Computed values

Compound	System	Theory	Remark	Initial-state ΔBE(O 1s) vs. the O mean in the defect-free film [eV]	Initial-state ΔBE(O 1s) vs. the same atom without the defect [eV]
low-density a-InGaZnO4 model with ρ = 5.24 g·cm⁻³	O atom (bonded to 3 In; to 3 In and 1 Zn without the defect; 3.14 Å from the defect) at an O vacancy holding two H (charge +2; as one H on metal and a hydroxyl; the missing O was bonded to 2 Ga and 1 Zn; nearest metals Ga at 1.9 Å, Ga at 1.9 Å, Zn at 2.6 Å, In at 3.6 Å and Ga at 3.8 Å)	DFT (r2SCAN)	not checked against measurements; a learned potential made the glass; without the cell's charged background, about 0.2 eV higher per unit of positive charge; with the core hole its sign may differ	-0.57	-0.38